DFT results

r²SCAN predicts that the (100) surface of pyrochlore Y2Ti2O7 [Fd-3m] has a surface energy γ of 1.76 J/m^2.

r²SCAN gives hexagonal GeTeZr2 [P6_3/mmc] a volume of 23.7 A^3/atom.

Boltzmann equation in r2SCAN+U gives hexagonal Ba3Fe2O9Te [P6_3/mmc] (temperature: 300) a mean relative phonon linewidth at 300 K (BTE, r2SCAN+U) of 2.19 % and a κ_C/(κ_P + κ_C) at T = 300 K (r2SCAN+U phonon BTE) of 8.75 %.

DD-r2SCANH with spin-orbit coupling predicts that monoclinic Na2O3Te [P2_1/c] has a calculated bandgap energy of 5.72 eV.